Calculated properties

When the (100) surface of Sn₄FeMn [I422, No. 97] (12.9 Å thick) is calculated with PBEsol+DMFT, the max. long-lived d moment (PM state) is 3.289 Bohr magnetons and the maximum instantaneous local moment of a d shell is 3.473 Bohr magnetons.

When Mn_Nb in Al₃Ru₆NbTi₂ [P-3m1, No. 164] (1 of 4 replaced) is calculated with PBEsol+DMFT, the max. long-lived d moment (PM state) is 2.938 Bohr magnetons and the maximum instantaneous local moment of a d shell is 3.247 Bohr magnetons.

We ran PBEsol+DMFT on Fe_Co (site 4 of 4) in CuCo [P3m1, No. 156] (25% Fe substitution) and found that its max. long-lived d moment (PM state) is 1.358 Bohr magnetons and its maximum instantaneous local moment of a d shell is 2.200 Bohr magnetons.

We ran PBEsol+DMFT on a (100) film of Ga₂V₃ (~10 Å thick, outermost Ga replaced by Al) and found that its max. long-lived d moment (PM state) is 0.770 Bohr magnetons, its maximum instantaneous local moment of a d shell is 2.174 Bohr magnetons and its quasiparticle mass enhancement is 1.491.

We ran PBEsol+DMFT on neutral S_Ni (site 2 of 2) in Ni₃Cs₂S₄ [Fmmm, No. 69] (36-atom simulation cell) and found that its max. long-lived d moment (PM state) is 0.035 Bohr magnetons and its maximum instantaneous local moment of a d shell is 0.958 Bohr magnetons.

When a (100) film of Ni₂Co₃Fe₂ (approximately 8 Å thick, indexed in the unit cell of the ordered structure) is calculated with PBEsol+DMFT, the max. long-lived d moment (PM state) is 2.766 Bohr magnetons and the maximum instantaneous local moment of a d shell is 2.901 Bohr magnetons.

We ran PBEsol+DMFT on Ir_Fe (8-fold site) in xifengite (Fe₅Si₃) (1 of 20 replaced) and found that its max. long-lived d moment (PM state) is 1.217 Bohr magnetons and its maximum instantaneous local moment of a d shell is 2.049 Bohr magnetons.

When the (110) surface of VCo [Pm-3m, No. 221] (6.1 Å thick) is calculated with PBEsol+DMFT, the max. long-lived d moment (PM state) is 0.936 Bohr magnetons, the maximum instantaneous local moment of a d shell is 2.212 Bohr magnetons and the quasiparticle mass enhancement is 2.126.